DFT results

Ga$_{6}$P$_{4}$SbAs in #6, -3.6% biaxial strain in the (001) plane by HSE06@PBE -> theoretical lowest direct band-gap energy E$_{dir}$ 0.806 eV
Fe$_{3}$Co$_{2}$Ni in #65, +2% biaxial strain in the (001) plane, other dimensions held by PBE -> average distance from each atom to its closest neighbor 2.487 Å, minimum first-shell distance around Fe 2.478 Å, longest center-to-vertex distance in the Fe coordination polyhedron 3.017 Å
LuSc$_{3}$O$_{6}$ in #146 by MACE-MPA-0 (machine-learned potential) (remark: without LO-TO splitting) -> maximum zone-center phonon frequency (no LO-TO splitting) 608 1/cm
Bi$_{2}$RuAlO$_{6}$ in #148 by MACE-MPA-0 (machine-learned potential) -> lowest zone-center optical phonon frequency (negative if imaginary) 87.40 1/cm
Ga5Al2PAs6 in R3m by PBEsol -> average volume per atom 22 A^3/atom
TaAl in P4/mmm, on the lattice of VAl by WC -> density of states N(E) averaged over approximately E$_{F}$ ± 0.2 eV 0.324 states/eV per atom
In4AlGa3P6As2 in Pm, -2.4% biaxial strain in the (001) plane by GFN1-xTB (tight binding) -> average volume per atom 24 A^3/atom
scandium phosphide in #186, on the lattice of InP by HSE06 -> theoretical bandgap energy 2.6 eV; vs experiment: unstrained ScP (Fm-3m): band gap 1.1 eV (p to d gap)
Eu$_{3}$Pd$_{3}$Bi$_{4}$ in #220 by PBE+U -> maximum site-projected spin moment 6.730 μ_B
lanthanum hexaboride in #221, on the lattice of SrB6 by SevenNet-l3i5 (machine-learned potential) (remark: without LO-TO splitting) -> maximum zone-center phonon frequency (no LO-TO splitting) 1194 1/cm; vs experiment: unstrained LaB6 (Pm-3m): highest zone-centre phonon 1258 cm⁻¹ (A1g, highest Raman-active mode, Raman scattering)
InGaSe$_{2}$, 2D form by PBEsol -> formation enthalpy -0.5 eV/atom
Fe4Ta4Si7 in I4/mmm by PBE -> maximum site-projected spin moment 0.000 μ_B